Compound & Symmetry & Case & Method & MLIP-predicted mean relative line width of the phonon modes at 300 K from the Peierls-Boltzmann equation [%] \\
\hline
monoclinic ordered Zr0.5Ti0.5Se2 & #10 & temperature: 300 & Boltzmann equation in PET-MAD, on a structure that the potential relaxed and DFT didn't & 10.50 \\